compound; symmetry; theory; formation energy [eV/atom]; observed
ZnBaO₂; #63; r2SCAN meta-GGA; -2.07; -
ThTcH4; P-6m2; r2SCAN meta-GGA; -0.11; -
PtYSb; #186; r2SCAN meta-GGA; -1.25; -
Cu₃Se₂S; #38; r2SCAN meta-GGA; -0.24; -
Ag₂KP; #139; r2SCAN+rVV10; -0.20; -
TiV4B4P3; P-6m2; r2SCAN+rVV10; -0.94; -
AlGaTh; #187; r2SCAN+rVV10; -0.64; -
NiMg₂BaH₈; #164; r2SCAN+rVV10; -0.34; -
SiSeS; #33; r2SCAN+rVV10; -0.59; -
BeMoB; #109; r2SCAN meta-GGA; -0.37; -
ZrHgF₆; #148; r2SCAN meta-GGA; -3.08; -
Sc₂MgTe₄; #227; r2SCAN+rVV10; -1.32; -
CuYTe₂; #156; r2SCAN+rVV10; -1.05; -
InF3; R-3c; r2SCAN meta-GGA; -2.80; formation enthalpy -3.0831 eV/atom (298 K)
hexagonal NiSrO₃; -; r2SCAN+U; -1.85; -
ScAgS₂; #5; r2SCAN meta-GGA; -1.43; -
ThCe₂O₆; #71; r2SCAN meta-GGA; -3.87; -
TlCuZrSe3; Cmcm; HSE06 hybrid DFT; -1.03; -
GaTeCl; #58; optB86b-vdW; -0.78; -
BiAcO₂Se; #38; r2SCAN meta-GGA; -2.18; -
Ge₃Ir₂Te₃; #148; r2SCAN+rVV10; -0.36; -
In₂Ag₂La; #139; r2SCAN meta-GGA; -0.38; -
Rb2Ge2O5; C2/c; r2SCAN+rVV10; -1.95; -
Al₃Ca₂O₆; #217; r2SCAN meta-GGA; -3.16; -